Calculated properties

We ran r2SCAN ΔSCF on r2SCAN+rVV10 geometries on a surface Si atom (bonded to 3 Si, and to Si of the adsorbate; 0.3 Å below the adsorbate-free surface's top heavy atom) beside reacted Si2Cl6 (split into Cl5Si2 (on Si) and Cl (on Si)) on p(2×2) asymmetric-dimer reconstruction of clean Si(100) (coverage 0.85 per nm²) (remark: its lab check passed, but had no case like this; other products may be lower) and found that its Si 2p3/2 XPS peak position on a binding-energy scale zeroed at the adsorbate-free surface's vacuum level and calibrated with one measured line is 104.53 eV, its Si 2p3/2 chemical shift referenced to the substrate's own Si 2p3/2 line is 0.28 eV, its Si 2p3/2 BE shift from the substrate line (initial-state part only) is 0.22 eV and its final-state relaxation term in BE(Si 2p3/2) − BE(substrate Si 2p3/2) is 0.06 eV.

We ran r2SCAN ΔSCF on r2SCAN+rVV10 geometries on a Si atom (bonded to 2 H and 2 N) of gaseous bis(dimethylamino)silane (SiH2(NMe2)2) (isolated molecule) and found that its vacuum-referenced Si 2p3/2 core-level binding energy calibrated against one experimental peak is 106.34 eV, its EB(Si 2p3/2) − EB(Si 2p3/2 of Si bonded to 4 H in gas-phase SiH4) is -0.76 eV, its Si 2p3/2 binding-energy shift excluding final-state relaxation, relative to Si coordinated to 4 H in gaseous SiH4 is -0.26 eV and its screening term in ΔEB(Si 2p3/2) relative to Si bound to 4 H in SiH4(g) is -0.50 eV.

When a surface Si atom (bonded to 4 O, and to N of the adsorbate; 1.5 Å below the adsorbate-free surface's top heavy atom) beside intact adsorbed Al(NMe2)3 on amorphous SiO2 with a surface OH density of 4.1 nm⁻² (coverage 0.69 per nm²) is calculated with HSE06 ΔSCF on r2SCAN+rVV10 geometries (remark: its lab check passed, but had no case like this; one small patch, and a learned potential made the glass; the surface is metastable, as it has a lower form; at best metastable, as a reacted form is lower), the Si 2p3/2 XPS peak position on a binding-energy scale zeroed at the adsorbate-free surface's vacuum level and calibrated with one measured line is 108.74 eV and the Si 2p3/2 chemical shift referenced to the substrate's own Si 2p3/2 line is -0.17 eV.

When a surface Si atom (bonded to 3 Co and 3 Si, and to C of the adsorbate; level with the adsorbate-free surface's top heavy atom) beside reacted GaEt3 (split into C4H10Ga (on Co and Si) and C2H5 (on Si)) on clean Si-Co-Si trilayer-terminated CoSi2(111) (coverage 0.91 per nm²) is calculated with r2SCAN ΔSCF on r2SCAN+rVV10 geometries (remark: its lab check passed, but had no case like this; other products may be lower), the EB(Si 2p3/2) (EF = 0, calibrated to one experimental line) is 98.90 eV, the Si 2p3/2 chemical shift referenced to the substrate's own Si 2p3/2 line is -0.49 eV, the Si 2p3/2 BE shift from the substrate line (initial-state part only) is -0.49 eV and the final-state relaxation term in BE(Si 2p3/2) − BE(substrate Si 2p3/2) is 0.00 eV.

When a surface Si atom (bonded to 4 Ni and Si, and to N of the adsorbate; level with the adsorbate-free surface's top heavy atom) beside intact adsorbed HNEtMe on bare NiSi(010), in the setting Pnma, whose b is the shortest axis (coverage 0.89 per nm²) is calculated with r2SCAN ΔSCF on r2SCAN+rVV10 geometries (remark: its lab check passed, but had no case like this; the thin slab distorts; the surface is metastable, as it has a lower form), the EB(Si 2p3/2) (EF = 0, calibrated to one experimental line) is 99.81 eV, the Si 2p3/2 chemical shift referenced to the substrate's own Si 2p3/2 line is 0.24 eV, the Si 2p3/2 BE shift from the substrate line (initial-state part only) is 0.15 eV and the final-state relaxation term in BE(Si 2p3/2) − BE(substrate Si 2p3/2) is 0.09 eV.

We ran PBEsol ΔSCF on r2SCAN+rVV10 geometries on a surface Si atom (bonded to 3 N, and to F of the adsorbate; 1.4 Å below the adsorbate-free surface's top heavy atom) beside reacted XeF2 (split into Xe (with no bond to the surface), F (with no bond to the surface) and F (on Si)) on Si3N4(0001) (β phase, NH2: 6.0 nm⁻², NH: 6.0 nm⁻²) (coverage 0.67 per nm²) (remark: its lab check passed, but had no case like this; other products may be lower) and found that its Si 2p3/2 XPS peak position on a binding-energy scale zeroed at the adsorbate-free surface's vacuum level and calibrated with one measured line is 105.39 eV and its Si 2p3/2 chemical shift referenced to the substrate's own Si 2p3/2 line is 0.84 eV.

When a Si atom (bonded to 4 Cl, and to N of the surface) of intact adsorbed SiCl4 on bare, unpassivated (100) TiN (coverage 0.86 per nm²) is calculated with PBEsol ΔSCF on r2SCAN+rVV10 geometries (remark: its lab check passed, but had no case like this; at best metastable, as a reacted form is lower), the EB(Si 2p3/2) (EF = 0, calibrated to one experimental line) is 101.89 eV.

When a Si atom (in SiH; bonded to H, and to 3 Co of the surface) of reacted SiH2I2 (split into SiH (on Co), H (on Co) and 2 × I (on Co)) on pristine Co(0001) (coverage 1.19 per nm²) is calculated with PBEsol ΔSCF on r2SCAN+rVV10 geometries (remark: its lab check passed, but had no case like this; other products may be lower), the EB(Si 2p3/2) (EF = 0, calibrated to one experimental line) is 99.14 eV.